bare ruthenium(0001), reaction CoCp(CO)2 → C7H4CoO2* + H* (by C-H scission; CoCp(CO)2 = dicarbonyl(cyclopentadienyl)cobalt) at a full inhibitor layer of acetylacetone (enol) (bound by Hacac → C5H7O2* + ½ H2; 2.5 per nm²), slab cell with a surface area of 1.57 nm² by r²SCAN+rVV10 (remark: the inhibitors move aside, over an unknown barrier) -> Bader charge on the reacting Ru atom in the transition state 0.09 e, Bader charge on the reacting C atom in the transition state -0.20 e, Bader charge on the reacting H atom in the transition state -0.02 e